Calculated properties

| Formula | Symmetry | System | Functional | Remark | Result |
|---|---|---|---|---|---|
| (101) surface of α-cristobalite SiO₂ with 4.9 Q³ silanols/nm² | - | band of the Mo-O stretch of O bonded to Mo and Si (mixed with the Si-O stretch of O bonded to Mo and Si; one mode per cell) at the reacting site after the step O-MoCl4* + NH3 → O-MoCl3(NH2)* + HCl (earlier: MoCl5 binds at O-H and loses Cl as HCl), 1.6 nm² cell | DFT-PBEsol | such values missed their lab check in r2SCAN+rVV10; the product may have lower forms | band position (harmonic approximation) 975 cm⁻¹ |
| hydroxylated α-Al2O3(0001), with 15.3 bridging OH per nm² | - | band of the O-H stretch of weakly hydrogen-bonded OH bonded to two Al (the higher in wavenumber of 2 such; one mode per cell) at the reacting site after the step O-H* + SiMe2(NMe2)2 → O-SiMe2(NMe2)* + HNMe2, 1.4 nm² cell | rev-vdW-DF2 | such values missed their lab check in r2SCAN+rVV10; the product may have lower forms | band position (harmonic approximation) 3755 cm⁻¹ |
| β-Si₃N₄(0001) surface terminated with 6.0 NH₂ and 6.0 NH per nm² | - | band of the Si-N stretch of NH2 bonded to Si (mixed with the motion of the slab's own bonds; bend of NH bonded to two Si; one mode per cell) at the reacting site after the step N-HfCl3* + NH3 → N-HfCl2(NH2)* + HCl (earlier: HfCl4 binds at N-H and loses Cl as HCl), 1.5 nm² cell | DFT-PBEsol | such values missed their lab check in r2SCAN+rVV10; the product may have lower forms | band position (harmonic approximation) 793 cm⁻¹ |
| Si(001)(2×1)-H | - | band of the antisymmetric stretch of H bonded to Ge and Si (one mode per cell) at the reacting site after the step H* + H* → H2(g) (with both atoms from the first of two neighbouring top atoms that aren't dimerised (SiH-H and GeH-H); each site atom also has an outer H), 2.4 nm² cell | r2SCAN+rVV10 | the product may have lower forms | band position (harmonic approximation) 1487 cm⁻¹; ω_harm (D in place of H) 1053 cm⁻¹ |
| hexagonal GaN | - | Li(Ga)–Ca(Ga) complex, charge -2, Cs symmetry, local vibrational mode: the highest of 5 found about its light atoms, mainly a stretch of N-Li, in a phonon gap | DFT-r2SCAN | its lab check passed, but had no case like this; the defect has a further local mode, which wasn't calculated; further local modes may be missing | harmonic wavenumber ν̃ 495 cm⁻¹; harmonic wavenumber ν̃ of the ⁶Li-labeled defect (⁶Li replacing ⁷Li) 501 cm⁻¹; ν̃_harm (¹⁴N → ¹⁵N at an N 2.02 Å from the defect Li) 488 cm⁻¹ |
| gaseous MgBr2⁻ | - | doublet, anion of: magnesium dibromide | ωB97X-D3(BJ) | - | harmonic wavenumber of normal mode 1 of 3 in order of increasing frequency 72 cm⁻¹; harmonic wavenumber of normal mode 2 of 3 in order of increasing frequency 261 cm⁻¹; harmonic wavenumber of normal mode 3 of 3 in order of increasing frequency 345 cm⁻¹ |
| (10-10) face of AlN whose topmost Al atoms each carry one NH₂ and whose topmost N atoms each carry one H | - | band of the twist of NH2 bonded to Al and Hf (mixed with the wag of NH2 bonded to Al and Hf; one mode per cell) at the reacting site after the step N-H* + Hf(NMe2)4 → N-Hf(NMe2)3* + HNMe2, 0.9 nm² cell | DFT-PBEsol | the product may have lower forms | band position (harmonic approximation) 868 cm⁻¹ |
| 4H-SiC | P63mc | Mg on Si's site next to interstitial O, 4H polytype, charge 0, Cs symmetry, local vibrational mode: the only one, mainly a stretch of C-O | HSE06 at r2SCAN's lattice | - | harmonic wavenumber ν̃ 1391 cm⁻¹ |
| TiN(111), with a full layer of NH in the places of the next N | - | band of the bend of NH bonded to three Ti (mixed with the skeletal bend at NH bonded to three Ti; the 3rd highest in wavenumber of 3 such; 17 modes per cell), 0.9 nm² cell | rev-vdW-DF2 | such values missed their lab check in r2SCAN+rVV10; an idealized termination | mean harmonic wavenumber weighted by IR intensity 494 cm⁻¹ |
| diamond (C) | - | Hᵢ, charge +1, C1 but nearly C2 symmetry, local vibrational mode: the 2nd highest of 2 | RPBE at r2SCAN's lattice | - | vibrational wavenumber in the harmonic approximation using a cell with 96 sites and a single k point 1904 cm⁻¹ |
| gaseous GeClBr⁻ | - | doublet, anion of: bromochlorogermylene | ωB97X-D3(BJ) | - | harmonic wavenumber of normal mode 1 of 3 in order of increasing frequency 105 cm⁻¹; harmonic wavenumber of normal mode 2 of 3 in order of increasing frequency 226 cm⁻¹; harmonic wavenumber of normal mode 3 of 3 in order of increasing frequency 312 cm⁻¹ |
| germanium (100)-(2×1) surface with one SH group and one hydrogen atom per dimer and the groups lined up on one side of the row | - | band of the Ge-H stretch of GeH bonded to three Ge (4 modes per cell), 1.3 nm² cell | r2SCAN+rVV10 | - | mean harmonic wavenumber weighted by IR intensity 2072 cm⁻¹; anharmonic wavenumber estimated from a Morse potential 1991 cm⁻¹; ω_harm (D in place of H) 1475 cm⁻¹ |
| β-Ga₂O₃ | - | Hᵢ–Ca(Ga) complex, charge 0, at a 6-fold site of Ga, C1 symmetry, local vibrational mode: the 3rd highest of 3, a bend or wag of H across its bond to O | HSE06 at r2SCAN's lattice | - | vibrational wavenumber in the harmonic approximation using a cell with 80 sites and a single k point 956 cm⁻¹ |
| otherwise H-covered Si0.25Ge0.75(001)-2×1 | - | band of the rock of SiH3 bonded to Si (mixed with the motion of the slab's own bonds; 4 modes per cell) at the reacting site after the step Si2H6(g) → SiH3* + SiH3* (at the two atoms of one dimer (bare Si and bare Si)), 2.5 nm² cell | rev-vdW-DF2 | the product may have lower forms | mean harmonic wavenumber weighted by IR intensity 497 cm⁻¹ |
| hydroxylated (-111) surface of monoclinic HfO₂ with 2.3 terminal OH/nm² and 2.3 bridging OH/nm² | - | band of the bend of OH bonded to two Hf and Mo (the higher in wavenumber of 2 such; one mode per cell) at the reacting site after the step Mo(CO)6 → Mo(CO)5* + CO, 1.3 nm² cell | DFT-PBEsol | such values missed their lab check in r2SCAN+rVV10; the product may have lower forms | band position (harmonic approximation) 1299 cm⁻¹ |
| gaseous ScF3⁺ | - | doublet, cation of: scandium trifluoride | ωB97X-D3(BJ) | - | harmonic wavenumber of normal mode 1 of 6 in order of increasing frequency 112 cm⁻¹; harmonic wavenumber of normal mode 2 of 6 in order of increasing frequency 130 cm⁻¹; harmonic wavenumber of normal mode 3 of 6 in order of increasing frequency 322 cm⁻¹; harmonic wavenumber of normal mode 4 of 6 in order of increasing frequency 372 cm⁻¹; harmonic wavenumber of normal mode 5 of 6 in order of increasing frequency 635 cm⁻¹; harmonic wavenumber of normal mode 6 of 6 in order of increasing frequency 818 cm⁻¹ |